When the etch step (*O)SiF3 + HF(g) → *OH + SiF4(g) (HF breaking the last Si-O back bond; once the site has reacted with 1 HF) on a-SiO₂ surface at a coverage of 4.1 F nm⁻² (at the silicon atom originally bound to fluorine at 1.56, 1.57 and 1.57 Å and to oxygen at 1.61 Å, with the 1.61 Å bond being cleaved, 1.45 nm² slab model) is calculated with HSE06-D3(BJ)//r2SCAN+rVV10 with a CCSD(T) cluster correction (remark: r2SCAN+rVV10 missed its lab check on barriers; one patch of a glass that a learned potential made; one site of one small amorphous model; the surface is metastable, as it has a lower form), the activation energy from the adsorbed state is 1.23 eV, the E(TS) − E(separated reactants) is 1.03 eV and the activation energy of the reverse reaction starting from the adsorbed products is 1.45 eV.

We ran r2SCAN+rVV10 on the reaction GeH3SiH3(g) → GeH3* + SiH3* (dissociative adsorption) at two bonded surface atoms (bare Si and bare Si) on otherwise hydrogen-terminated Si(110) surface (1.25 nm² supercell) (remark: this method missed its lab check on barriers; a lower path may exist) and found that its activation energy from the adsorbed state is 0.68 eV, its ΔE‡ relative to separated reactants is 0.10 eV, its backward energy barrier is 2.69 eV and its overall activation energy (maximum energy increase from any state to any later state) is 0.68 eV.